Computed values

1. 4H-SiC, defect pair of an oxygen interstitial defect and phosphorus substituting for carbon, 4H polytype, charge 0, spin 1/2, on the quasi-cubic site of C, about C1 symmetry, nucleus: P with 1 O at 1.56 Å and 3 Si at 2.11 to 2.14 Å, part of the defect, 2.91 Å from the atom with the most spin: DD-PBE0 on HSE06 geometries (remark: this charge is never the stable one; probably depends on the cell's size; sensitive to the k-mesh) integrated spin magnetization in the atom's Voronoi volume 0.055 electrons
2. ferroelectric orthorhombic HfO2, defect pair of a vacant oxygen site and magnesium substituting for hafnium, charge +1, spin 1/2, on the O site with 3 Hf at a mean 2.10 Å, about C1 symmetry, nucleus: Hf with 7 O at 2.09 to 2.21 Å, 2.14 Å from the atom with the most spin: DD-PBE0 on HSE06 geometries (remark: this charge is never the stable one; the electron may be partly the host's own) integrated spin magnetization in the atom's Voronoi volume -0.011 electrons